Formula; Space group; System; Method; Result
Ta9VGe6; Amm2, no. 38; neutral antisite Ta on the Ge sublattice (site 1 of 4), 32-atom supercell, referenced to the pure elements; r²SCAN; formation energy 2.27 eV
YAG (Y3Al5O12); Ia-3d; Hf substituting for Y, 1 in 12; r²SCAN+rVV10; "total magnetic moment per cell 1 μB; highest spin magnetic moment among all atomic sites 0.342 μB"